DFT results

We ran PBE on the (11-20) surface of InAlSb2 (R3m) (6.7 Å film) and found that its electron affinity is 4.5 eV.
We ran PBEsol on a neutral Mg-on-Ca antisite defect (MgCa) in hexagonal Laves phase CaMg2 (36-atom cell, Mg-rich) and found that its formation energy is 0.2 eV.